DFT results

DFT-PBEsol run on NiFeB₂ (I-4m2, No. 119) finished: density of states within about 0.2 eV of the Fermi level = 0.605 states/eV per atom, spin polarisation near the Fermi level = -51.61 %, largest spin moment on one atom = 0.968 μB